Calculated properties

| crystal | space group | system | functional | remark | result |
|---|---|---|---|---|---|
| Ga2AlP3 | P3m1 | (11-20) surface, 7.8 Å film | DFT (LDA) | doubtful: it includes the strain energy of another functional's geometry | surface energy σ 1.00 J m-2 |
| TaIrTe4 | - | Nb(Ta) defect in a sheet, Nb doping level: 16.7% | hybrid DFT (HSE06) | doubtful: the k-mesh, or the interpolation on it, may be too coarse | ionisation energy 4.64 eV |
| (11-20)-oriented trigonal Ga2AlPAs2 surface | P3m1 | 8.0 Å thick film | DFT (r2SCAN) | doubtful: it includes the strain energy of another functional's geometry | surface energy σ 0.79 J m-2 |
| orthorhombic W4Al4Bi3Sb | Imm2 | - | DFT-PBE | - | density ρ 11.90 g/cm³; mean NN distance 2.785 Å; lattice parameter a 4.974 Å; b lattice parameter 9.954 Å; lattice parameter c 8.975 Å; average distance from Bi to its 10 nearest neighbors 2.956 Å |
| cubic Al | Fm-3m | neutral V(Al) defect, 27-atom host supercell | DFT-PBE | - | average outward movement of the atoms coordinating the defect site -0.035 Å; largest displacement magnitude among host-lattice atoms 0.035 Å |
| orthorhombic Ba5Sn3 | Fmmm | As(Sn) defect (8-fold site), substitution level 1/12 | DFT-PBEsol | - | lattice parameter a 12.51 Å; b lattice parameter 12.49 Å; lattice parameter c 16.75 Å; ⟨d_NN⟩ (dopant site, 8-fold coordination) 3.555 Å; atomic volume change ΔΩ/Ω_0 -1.699 % |
| (11-20)-oriented rhombohedral ScAlO3 surface | R3c | 5.1 Å thick film | DFT-PBEsol | - | electron affinity 2.57 eV |
| RuCuAl2 | P4/mmm | (110) surface, 6.5 Å film | DFT-PBE | - | WF 4.69 eV |